HSE06 run on ZrRuFeSn [F-43m], (110) surface, 11.1 Å film (remark: doubtful: this k-mesh is coarse for a metal) finished: vacuum work function = 4.02 eV
r²SCAN run on (001) TiVGe surface [#62], t_film = 12.0 Å finished: vacuum work function = 4.21 eV
HISS+SOC run on NbSiSe [#129], 2D slab, layer count 1 (remark: doubtful) finished: vacuum work function = 4.67 eV
GGA-PBEsol run on (100) Ti3MoGa2 surface [#65], t_film = 8.5 Å finished: vacuum work function = 4.53 eV
LDA run on Mn3Co, (0001) slab, slab thickness of about 8 Å finished: vacuum work function = 5.32 eV
r²SCAN run on (10-10) La2Zn6Ge3 surface [#189], t_film = 6.6 Å finished: vacuum work function = 3.24 eV
r²SCAN run on (010) V3W3Cr2 surface [#71], t_film = 8.5 Å finished: vacuum work function = 4.82 eV
optPBE-vdW run on (10-10) Zr3O surface [#167], t_film = 6.5 Å finished: vacuum work function = 3.31 eV
GGA-PBEsol run on Hf4C3 [R-3m], (11-20) surface, 6.5 Å film finished: vacuum work function = 3.28 eV
GGA-PBEsol run on HoAu2Si2 [I4/mmm], (100) surface, 8.5 Å film finished: vacuum work function = 4.32 eV
HSE06 run on (001) Ni5Ga6 surface [#71], t_film = 17.8 Å finished: vacuum work function = 4.68 eV
r²SCAN run on TiMo2 [I4/mmm], (110) surface, 11.0 Å film finished: vacuum work function = 4.54 eV